Relaxed structures from a DFT study of these cases:
- the Σ9 (221)[1-10] symmetric tilt grain boundary in fcc Cu; pulled along its normal at 0 K with the lateral lattice held, 40-site bicrystal 2.5 Å across at its narrowest with boundaries 12 Å apart
- a perfect crystal of fcc Cu; pulled normal to (221) at 0 K with the lateral lattice held and no shear, in its smallest cell

They can include metastable forms, forms that only their symmetry keeps from distorting, and reference structures, such as a clean host or a free molecule. Many lattices were held, and may come from another functional. Learned potentials proposed many of the starting structures, and made any amorphous part.

A periodic cell (40 Cu atoms), relaxed in RPBE with the lattice held, which leaves a tensile stress of 8.1 GPa along z:
40
Lattice="2.6022 0 0 0 7.8066 0 0 0 26.5602" pbc="T T T"
Cu 2.598 0.737 0.607
Cu 1.297 2.902 1.233
Cu 2.599 5.139 1.691
Cu 1.299 7.269 2.496
Cu 2.6 1.639 3.136
Cu 1.3 3.863 3.712
Cu 2.601 6.023 4.377
Cu 1.301 0.386 5.074
Cu 0.001 2.581 5.655
Cu 1.302 4.767 6.295
Cu 0.001 6.927 6.985
Cu 1.302 1.305 7.622
Cu 0.001 3.499 8.203
Cu 1.302 5.668 8.9
Cu 0.001 0.019 9.568
Cu 1.302 2.249 10.139
Cu 0.001 4.425 10.783
Cu 1.301 6.551 11.599
Cu 0.003 0.986 12.039
Cu 1.303 3.15 12.671
Cu 2.597 7.06 13.89
Cu 1.295 4.894 14.514
Cu 2.599 2.656 14.966
Cu 1.298 0.528 15.777
Cu 2.599 6.158 16.418
Cu 1.299 3.932 16.99
Cu 2.6 1.774 17.658
Cu 1.299 7.411 18.356
Cu 2.6 5.215 18.934
Cu 1.3 3.03 19.575
Cu 2.601 0.871 20.267
Cu 1.3 6.49 20.899
Cu 2.601 4.296 21.483
Cu 1.3 2.13 22.185
Cu 2.601 7.774 22.842
Cu 1.3 5.547 23.418
Cu 2.601 3.374 24.069
Cu 1.299 1.244 24.871
Cu 2.602 6.813 25.314
Cu 1.301 4.653 25.956

A periodic cell (40 Cu atoms), relaxed in RPBE with the lattice held, which leaves a tensile stress of 10.6 GPa along z:
40
Lattice="2.6022 0 0 0 7.8066 0 0 0 27.3119" pbc="T T T"
Cu 2.599 0.657 0.618
Cu 1.298 2.837 1.317
Cu 2.598 5.075 1.752
Cu 1.298 7.222 2.583
Cu 2.599 1.588 3.247
Cu 1.297 3.827 3.831
Cu 2.598 6 4.509
Cu 1.297 0.366 5.235
Cu 2.598 2.569 5.82
Cu 1.297 4.767 6.467
Cu 2.598 6.932 7.186
Cu 1.297 1.319 7.839
Cu 2.597 3.525 8.42
Cu 1.296 5.699 9.14
Cu 2.598 0.06 9.831
Cu 1.296 2.303 10.407
Cu 2.597 4.481 11.066
Cu 1.296 6.621 11.92
Cu 2.595 1.057 12.338
Cu 1.295 3.242 13.032
Cu 2.601 7.146 14.281
Cu 1.3 4.962 14.976
Cu 2.6 2.72 15.391
Cu 1.299 0.581 16.244
Cu 2.6 6.212 16.905
Cu 1.299 3.97 17.482
Cu 2.599 1.802 18.169
Cu 1.299 7.436 18.892
Cu 2.599 5.23 19.472
Cu 1.298 3.034 20.122
Cu 2.598 0.873 20.848
Cu 1.297 6.48 21.488
Cu 2.599 4.275 22.074
Cu 1.297 2.106 22.806
Cu 2.598 7.739 23.477
Cu 1.297 5.498 24.059
Cu 2.598 3.329 24.733
Cu 1.296 1.181 25.564
Cu 2.597 6.748 25.984
Cu 1.296 4.572 26.698

A periodic cell (40 Cu atoms), relaxed in RPBE with the lattice held, which leaves a tensile stress of 9.8 GPa along z:
40
Lattice="2.6022 0 0 0 7.8066 0 0 0 28.0636" pbc="T T T"
Cu 2.596 0.535 0.336
Cu 1.295 2.51 1.58
Cu 2.596 4.845 1.935
Cu 1.295 7.205 2.329
Cu 2.596 1.326 3.599
Cu 1.295 3.692 3.979
Cu 2.596 6.053 4.326
Cu 1.295 0.163 5.648
Cu 2.595 2.523 5.99
Cu 1.294 4.903 6.354
Cu 2.596 6.811 7.673
Cu 1.294 1.383 8.037
Cu 2.595 3.744 8.38
Cu 1.294 5.661 9.701
Cu 2.596 0.214 10.048
Cu 1.294 2.579 10.429
Cu 2.595 4.508 11.698
Cu 1.295 6.867 12.093
Cu 2.595 1.395 12.448
Cu 1.294 3.371 13.69
Cu 2.596 7.271 14.368
Cu 1.295 5.297 15.613
Cu 2.595 2.96 15.964
Cu 1.294 0.6 16.362
Cu 2.596 6.479 17.632
Cu 1.294 4.113 18.01
Cu 2.596 1.754 18.359
Cu 1.295 7.643 19.679
Cu 2.596 5.283 20.022
Cu 1.295 2.905 20.387
Cu 2.596 0.997 21.703
Cu 1.295 6.424 22.068
Cu 2.596 4.065 22.412
Cu 1.295 2.148 23.732
Cu 2.596 7.595 24.079
Cu 1.295 5.229 24.458
Cu 2.596 3.302 25.729
Cu 1.295 0.941 26.125
Cu 2.596 6.413 26.477
Cu 1.295 4.439 27.723

A periodic cell (40 Cu atoms), relaxed in RPBE with the lattice held, which leaves a tensile stress of 10.6 GPa along z:
40
Lattice="2.6022 0 0 0 7.8066 0 0 0 28.8153" pbc="T T T"
Cu 2.595 0.501 0.236
Cu 1.293 2.33 1.754
Cu 2.595 4.738 2.043
Cu 1.293 7.243 2.299
Cu 2.595 1.204 3.843
Cu 1.294 3.639 4.11
Cu 2.595 6.096 4.335
Cu 1.293 0.057 5.918
Cu 2.595 2.508 6.162
Cu 1.294 4.976 6.412
Cu 2.594 6.732 7.99
Cu 1.294 1.393 8.239
Cu 2.595 3.843 8.484
Cu 1.293 5.612 10.066
Cu 2.594 0.262 10.292
Cu 1.293 2.696 10.56
Cu 2.594 4.467 12.101
Cu 1.293 6.969 12.359
Cu 2.594 1.569 12.649
Cu 1.292 3.403 14.163
Cu 2.594 7.308 14.644
Cu 1.292 5.475 16.159
Cu 2.594 3.067 16.449
Cu 1.293 0.567 16.705
Cu 2.594 6.602 18.248
Cu 1.293 4.166 18.516
Cu 2.594 1.708 18.741
Cu 1.293 7.747 20.325
Cu 2.594 5.297 20.569
Cu 1.294 2.828 20.818
Cu 2.595 1.072 22.397
Cu 1.293 6.409 22.646
Cu 2.595 3.959 22.889
Cu 1.295 2.192 24.473
Cu 2.595 7.54 24.697
Cu 1.294 5.105 24.964
Cu 2.595 3.336 26.509
Cu 1.294 0.832 26.766
Cu 2.596 6.23 27.054
Cu 1.294 4.4 28.572

A periodic cell (40 Cu atoms), relaxed in RPBE with the lattice held, which leaves a tensile stress of 12.1 GPa along z:
40
Lattice="2.6022 0 0 0 7.8066 0 0 0 29.567" pbc="T T T"
Cu 0.003 0.521 0.22
Cu 1.303 2.24 1.901
Cu 0.001 4.675 2.112
Cu 1.301 7.283 2.35
Cu 0.002 1.158 4.029
Cu 1.302 3.626 4.231
Cu 0.003 6.11 4.409
Cu 1.304 0.015 6.12
Cu 0.003 2.51 6.333
Cu 1.305 5.004 6.537
Cu 0.002 6.705 8.234
Cu 1.306 1.393 8.437
Cu 0.003 3.89 8.651
Cu 1.305 5.603 10.363
Cu 0.004 0.278 10.539
Cu 1.304 2.745 10.742
Cu 0.004 4.428 12.42
Cu 1.305 7.034 12.659
Cu 0.002 1.662 12.868
Cu 1.303 3.38 14.548
Cu 0.002 7.279 15.004
Cu 1.303 5.565 16.685
Cu 0.002 3.132 16.893
Cu 1.303 0.525 17.134
Cu 0.001 6.651 18.813
Cu 1.303 4.185 19.016
Cu 0.002 1.701 19.191
Cu 1.305 7.796 20.904
Cu 0.002 5.301 21.117
Cu 1.304 2.807 21.32
Cu 0.001 1.107 23.016
Cu 1.304 6.418 23.22
Cu 0.001 3.922 23.435
Cu 1.303 2.212 25.147
Cu 0.001 7.535 25.321
Cu 1.302 5.069 25.526
Cu 2.602 3.386 27.203
Cu 1.303 0.78 27.443
Cu 0 6.154 27.654
Cu 1.302 4.439 29.332

A periodic cell (1 Cu atom), relaxed in r2SCAN with the lattice held, which leaves a tensile stress of 0.9 GPa along z:
1
Lattice="2.5334 0 0 -1.2667 2.1112 0.5971 -1.2667 -1.2667 1.7914" pbc="T T T"
Cu 0 0 0

A periodic cell (1 Cu atom), relaxed in r2SCAN with the lattice held, which leaves a tensile stress of 7.6 GPa along z:
1
Lattice="2.5334 0 0 -1.2667 2.1112 0.615 -1.2667 -1.2667 1.8451" pbc="T T T"
Cu 0 0 0

A periodic cell (1 Cu atom), relaxed in r2SCAN with the lattice held, which leaves a tensile stress of 12.9 GPa along z:
1
Lattice="2.5334 0 0 -1.2667 2.1112 0.633 -1.2667 -1.2667 1.8989" pbc="T T T"
Cu 0 0 0

A periodic cell (1 Cu atom), relaxed in r2SCAN with the lattice held, which leaves a tensile stress of 17.0 GPa along z:
1
Lattice="2.5334 0 0 -1.2667 2.1112 0.6509 -1.2667 -1.2667 1.9526" pbc="T T T"
Cu 0 0 0

A periodic cell (1 Cu atom), relaxed in r2SCAN with the lattice held, which leaves a tensile stress of 20.1 GPa along z:
1
Lattice="2.5334 0 0 -1.2667 2.1112 0.6688 -1.2667 -1.2667 2.0064" pbc="T T T"
Cu 0 0 0

A periodic cell (1 Cu atom), relaxed in r2SCAN with the lattice held, which leaves a tensile stress of 22.0 GPa along z:
1
Lattice="2.5334 0 0 -1.2667 2.1112 0.6867 -1.2667 -1.2667 2.0601" pbc="T T T"
Cu 0 0 0

A periodic cell (1 Cu atom), relaxed in r2SCAN with the lattice held, which leaves a tensile stress of 23.0 GPa along z:
1
Lattice="2.5334 0 0 -1.2667 2.1112 0.7046 -1.2667 -1.2667 2.1139" pbc="T T T"
Cu 0 0 0

A periodic cell (1 Cu atom), relaxed in r2SCAN with the lattice held, which leaves a tensile stress of 23.6 GPa along z:
1
Lattice="2.5334 0 0 -1.2667 2.1112 0.7225 -1.2667 -1.2667 2.1676" pbc="T T T"
Cu 0 0 0

A periodic cell (1 Cu atom), relaxed in r2SCAN with the lattice held, which leaves a tensile stress of 23.8 GPa along z:
1
Lattice="2.5334 0 0 -1.2667 2.1112 0.7404 -1.2667 -1.2667 2.2213" pbc="T T T"
Cu 0 0 0

A periodic cell (1 Cu atom), relaxed in r2SCAN with the lattice held, which leaves a tensile stress of 23.6 GPa along z:
1
Lattice="2.5334 0 0 -1.2667 2.1112 0.7584 -1.2667 -1.2667 2.2751" pbc="T T T"
Cu 0 0 0

A periodic cell (1 Cu atom), relaxed in r2SCAN with the lattice held, which leaves a tensile stress of 23.0 GPa along z:
1
Lattice="2.5334 0 0 -1.2667 2.1112 0.7763 -1.2667 -1.2667 2.3288" pbc="T T T"
Cu 0 0 0

A periodic cell (1 Cu atom), relaxed in r2SCAN with the lattice held, which leaves a tensile stress of 22.2 GPa along z:
1
Lattice="2.5334 0 0 -1.2667 2.1112 0.7942 -1.2667 -1.2667 2.3826" pbc="T T T"
Cu 0 0 0

A periodic cell (1 Cu atom), relaxed in r2SCAN with the lattice held, which leaves a tensile stress of 23.7 GPa along z:
1
Lattice="2.5334 0 0 -1.2667 2.1112 0.7449 -1.2667 -1.2667 2.2348" pbc="T T T"
Cu 0 0 0

A periodic cell (1 Cu atom), relaxed in PBEsol with the lattice held, which leaves a tensile stress of 0.9 GPa along z:
1
Lattice="2.5238 0 0 -1.2619 2.1032 0.5949 -1.2619 -1.2619 1.7846" pbc="T T T"
Cu 0 0 0

A periodic cell (1 Cu atom), relaxed in PBEsol with the lattice held, which leaves a tensile stress of 7.7 GPa along z:
1
Lattice="2.5238 0 0 -1.2619 2.1032 0.6127 -1.2619 -1.2619 1.8381" pbc="T T T"
Cu 0 0 0

A periodic cell (1 Cu atom), relaxed in PBEsol with the lattice held, which leaves a tensile stress of 13.2 GPa along z:
1
Lattice="2.5238 0 0 -1.2619 2.1032 0.6306 -1.2619 -1.2619 1.8917" pbc="T T T"
Cu 0 0 0

A periodic cell (1 Cu atom), relaxed in PBEsol with the lattice held, which leaves a tensile stress of 17.5 GPa along z:
1
Lattice="2.5238 0 0 -1.2619 2.1032 0.6484 -1.2619 -1.2619 1.9452" pbc="T T T"
Cu 0 0 0

A periodic cell (1 Cu atom), relaxed in PBEsol with the lattice held, which leaves a tensile stress of 20.6 GPa along z:
1
Lattice="2.5238 0 0 -1.2619 2.1032 0.6663 -1.2619 -1.2619 1.9988" pbc="T T T"
Cu 0 0 0

A periodic cell (1 Cu atom), relaxed in PBEsol with the lattice held, which leaves a tensile stress of 22.6 GPa along z:
1
Lattice="2.5238 0 0 -1.2619 2.1032 0.6841 -1.2619 -1.2619 2.0523" pbc="T T T"
Cu 0 0 0

A periodic cell (1 Cu atom), relaxed in PBEsol with the lattice held, which leaves a tensile stress of 23.8 GPa along z:
1
Lattice="2.5238 0 0 -1.2619 2.1032 0.7019 -1.2619 -1.2619 2.1058" pbc="T T T"
Cu 0 0 0

A periodic cell (1 Cu atom), relaxed in PBEsol with the lattice held, which leaves a tensile stress of 24.5 GPa along z:
1
Lattice="2.5238 0 0 -1.2619 2.1032 0.7198 -1.2619 -1.2619 2.1594" pbc="T T T"
Cu 0 0 0

A periodic cell (1 Cu atom), relaxed in PBEsol with the lattice held, which leaves a tensile stress of 24.8 GPa along z:
1
Lattice="2.5238 0 0 -1.2619 2.1032 0.7376 -1.2619 -1.2619 2.2129" pbc="T T T"
Cu 0 0 0

A periodic cell (1 Cu atom), relaxed in PBEsol with the lattice held, which leaves a tensile stress of 24.3 GPa along z:
1
Lattice="2.5238 0 0 -1.2619 2.1032 0.7733 -1.2619 -1.2619 2.32" pbc="T T T"
Cu 0 0 0

A periodic cell (1 Cu atom), relaxed in PBEsol with the lattice held, which leaves a tensile stress of 23.7 GPa along z:
1
Lattice="2.5238 0 0 -1.2619 2.1032 0.7912 -1.2619 -1.2619 2.3735" pbc="T T T"
Cu 0 0 0

A periodic cell (1 Cu atom), relaxed in PBEsol with the lattice held, which leaves a tensile stress of 24.8 GPa along z:
1
Lattice="2.5238 0 0 -1.2619 2.1032 0.751 -1.2619 -1.2619 2.2531" pbc="T T T"
Cu 0 0 0

A periodic cell (1 Cu atom), relaxed in RPBE with the lattice held, which leaves a tensile stress of 0.8 GPa along z:
1
Lattice="2.6022 0 0 -1.3011 2.1685 0.6133 -1.3011 -1.3011 1.84" pbc="T T T"
Cu 0 0 0

A periodic cell (1 Cu atom), relaxed in RPBE with the lattice held, which leaves a tensile stress of 5.8 GPa along z:
1
Lattice="2.6022 0 0 -1.3011 2.1685 0.6317 -1.3011 -1.3011 1.8952" pbc="T T T"
Cu 0 0 0

A periodic cell (1 Cu atom), relaxed in RPBE with the lattice held, which leaves a tensile stress of 9.9 GPa along z:
1
Lattice="2.6022 0 0 -1.3011 2.1685 0.6501 -1.3011 -1.3011 1.9504" pbc="T T T"
Cu 0 0 0

A periodic cell (1 Cu atom), relaxed in RPBE with the lattice held, which leaves a tensile stress of 13.0 GPa along z:
1
Lattice="2.6022 0 0 -1.3011 2.1685 0.6685 -1.3011 -1.3011 2.0056" pbc="T T T"
Cu 0 0 0

A periodic cell (1 Cu atom), relaxed in RPBE with the lattice held, which leaves a tensile stress of 15.3 GPa along z:
1
Lattice="2.6022 0 0 -1.3011 2.1685 0.6869 -1.3011 -1.3011 2.0608" pbc="T T T"
Cu 0 0 0

A periodic cell (1 Cu atom), relaxed in RPBE with the lattice held, which leaves a tensile stress of 16.7 GPa along z:
1
Lattice="2.6022 0 0 -1.3011 2.1685 0.7053 -1.3011 -1.3011 2.116" pbc="T T T"
Cu 0 0 0

A periodic cell (1 Cu atom), relaxed in RPBE with the lattice held, which leaves a tensile stress of 17.6 GPa along z:
1
Lattice="2.6022 0 0 -1.3011 2.1685 0.7237 -1.3011 -1.3011 2.1712" pbc="T T T"
Cu 0 0 0

A periodic cell (1 Cu atom), relaxed in RPBE with the lattice held, which leaves a tensile stress of 18.0 GPa along z:
1
Lattice="2.6022 0 0 -1.3011 2.1685 0.7421 -1.3011 -1.3011 2.2264" pbc="T T T"
Cu 0 0 0

A periodic cell (1 Cu atom), relaxed in RPBE with the lattice held, which leaves a tensile stress of 18.0 GPa along z:
1
Lattice="2.6022 0 0 -1.3011 2.1685 0.7789 -1.3011 -1.3011 2.3368" pbc="T T T"
Cu 0 0 0

A periodic cell (1 Cu atom), relaxed in RPBE with the lattice held, which leaves a tensile stress of 17.6 GPa along z:
1
Lattice="2.6022 0 0 -1.3011 2.1685 0.7973 -1.3011 -1.3011 2.392" pbc="T T T"
Cu 0 0 0

A periodic cell (1 Cu atom), relaxed in RPBE with the lattice held, which leaves a tensile stress of 17.0 GPa along z:
1
Lattice="2.6022 0 0 -1.3011 2.1685 0.8157 -1.3011 -1.3011 2.4472" pbc="T T T"
Cu 0 0 0

A periodic cell (1 Cu atom), relaxed in RPBE with the lattice held, which leaves a tensile stress of 18.1 GPa along z:
1
Lattice="2.6022 0 0 -1.3011 2.1685 0.7697 -1.3011 -1.3011 2.3092" pbc="T T T"
Cu 0 0 0

A periodic cell (1 Cu atom), relaxed in RPBE with the lattice held, which leaves a tensile stress of 18.2 GPa along z:
1
Lattice="2.6022 0 0 -1.3011 2.1685 0.7651 -1.3011 -1.3011 2.2954" pbc="T T T"
Cu 0 0 0
